With LDA, we obtain for Mg2SnSiAs4 (space group I-4) a mh* (harmonic average over directions) of 0.246 m0.